Computed values

formula, space group, case, theory, energy of substitution [eV]
F4PdSr, I4/mcm, "K-on-Sr substitution (K_{Sr}), 1/4 substitution", r2SCAN+rVV10, 4.9
CoGe4Pd, R-3m, "Ru-on-Co substitution (Ru_{Co}), 1/4 substitution", DFT (PBEsol), 0.3